First-principles data

[r2SCAN+U] Fe2O3 (I212121): lead of the lowest order, collinear or not, over parallel spins = 275 meV per magnetic atom
[DFT-r2SCAN] Al2Cr2S5 (P1): lead of the lowest order, collinear or not, over parallel spins = 78 meV per magnetic atom
[DFT-r2SCAN] low-temperature phase MnBi (P63/mmc): lead of the lowest order, collinear or not, over parallel spins = 0.0 meV per magnetic atom
[DFT (LDA)] Mn3As (Cmcm): lead of the lowest order, collinear or not, over parallel spins = 223 meV per magnetic atom